Computed values

| Formula | Space group | Case | Method | Sb self-force constant (same in all directions) [eV/Å²] |
|---|---|---|---|---|
| zinc-blende Ge$_{0.5}$Si$_{0.5}$ | F$\bar{4}$3m | point defect $\mathrm{Sb_{Si}}$, ordered model, charge +1 | GGA-PBEsol | 11.2 |